{"formula": "adsorbate-free TiN(100) paired with non-crystalline SiO2 bearing 4.1 OH per square nanometre", "case": "initial uptake of tricarbonyl(1,3-cyclohexadiene)ruthenium after the inhibitor pyridine (100 Pa; a full layer wherever it stays), precursor pressure of 10 Pa", "xc": "transition-state theory on rev-vdW-DF2//r2SCAN+rVV10 (no better than guessing on published processes)", "remark": "this method missed its lab check on sticking probabilities; first steps on ideal surfaces, not a film's selectivity; one patch of a glass that a learned potential made; the limits are for a further step that takes 1 s or no time; the slab has a lower form; this approach missed its lab check on selectivity; uptake on SiO2 may be too low; uptake on TiN(100) is rough", "lower bound on log₁₀(r_TiN(100)/r_SiO2) at 150 °C": -28.1, "lower bound on log₁₀(r_TiN(100)/r_SiO2) at 250 °C": -25.3, "lower bound on log₁₀(r_TiN(100)/r_SiO2) at 350 °C": -23.4, "upper limit of lg(R_TiN(100)/R_SiO2) at T = 150 °C": -15.0, "upper limit of lg(R_TiN(100)/R_SiO2) at T = 250 °C": -10.5, "upper limit of lg(R_TiN(100)/R_SiO2) at T = 350 °C": -9.2}